First-principles data

Compound, Space group, Functional, Result
Sr2InBi4, I4/mmm, r2SCAN+rVV10, strontium electric field gradient (V_zz) 2.07 ×10²¹ V/m²; asymmetry parameter η of the Sr EFG tensor 0.71; abs(C_Q) for Sr 15.3 MHz; frequency of the uppermost Sr NQR line 2.44 MHz; indium electric field gradient (V_zz) 5.16 ×10²¹ V/m²; asymmetry parameter η of the In EFG tensor 0.00
ClGaO3Sr2, P4/nmm, DFT (r2SCAN), gallium electric field gradient (V_zz) 1.31 ×10²¹ V/m²; asymmetry parameter η of the Ga EFG tensor 0.00; abs(C_Q) for Ga 5.40 MHz; frequency of the uppermost Ga NQR line 2.70 MHz; chlorine electric field gradient (V_zz) 0.28 ×10²¹ V/m²; asymmetry parameter η of the Cl EFG tensor 0.00
Al2HfRh3, P4/mmm, DFT (r2SCAN), hafnium electric field gradient (V_zz) -14.5 ×10²¹ V/m²; asymmetry parameter η of the Hf EFG tensor 0.00; abs(C_Q) for Hf 1180 MHz; frequency of the uppermost Hf NQR line 253 MHz; aluminum electric field gradient (V_zz) -0.29 ×10²¹ V/m²; asymmetry parameter η of the Al EFG tensor 0.00
Hf2PdZn3, P6/mmm, DFT (r2SCAN), palladium electric field gradient (V_zz) 11.2 ×10²¹ V/m²; asymmetry parameter η of the Pd EFG tensor 0.00; abs(C_Q) for Pd 179 MHz; frequency of the uppermost Pd NQR line 53.7 MHz; zinc electric field gradient (V_zz) 6.57 ×10²¹ V/m²; asymmetry parameter η of the Zn EFG tensor 0.40
MgOSc2Y, P4/mmm, DFT (r2SCAN), magnesium electric field gradient (V_zz) 0.13 ×10²¹ V/m²; asymmetry parameter η of the Mg EFG tensor 0.00; abs(C_Q) for Mg 0.626 MHz; frequency of the uppermost Mg NQR line 0.188 MHz; oxygen electric field gradient (V_zz) -0.82 ×10²¹ V/m²; asymmetry parameter η of the O EFG tensor 0.00
wadeite-type K2O9Si3Ti, -, DFT (r2SCAN), potassium electric field gradient (V_zz) 2.99 ×10²¹ V/m²; asymmetry parameter η of the K EFG tensor 0.00; abs(C_Q) for K 4.35 MHz; frequency of the uppermost K NQR line 2.18 MHz; titanium electric field gradient (V_zz) -0.91 ×10²¹ V/m²; asymmetry parameter η of the Ti EFG tensor 0.00
CTi2, R-3m, DFT (r2SCAN), titanium electric field gradient (V_zz) 0.94 ×10²¹ V/m²; asymmetry parameter η of the Ti EFG tensor 0.00; abs(C_Q) for Ti 5.59 MHz; frequency of the uppermost Ti NQR line 1.20 MHz; carbon electric field gradient (V_zz) 0.69 ×10²¹ V/m²; asymmetry parameter η of the C EFG tensor 0.00
ZnZr5, Cmmm, DFT (r2SCAN), zinc electric field gradient (V_zz) 2.20 ×10²¹ V/m²; asymmetry parameter η of the Zn EFG tensor 0.30; abs(C_Q) for Zn 6.48 MHz; frequency of the uppermost Zn NQR line 1.91 MHz